DFT results

At the LDA level, the (110) surface of zinc-blende CdTe (F-43m) (9.4 Å film) (remark: doubtful: it includes the strain energy of another functional's geometry) shows a surface energy σ of 0.34 J/m^2.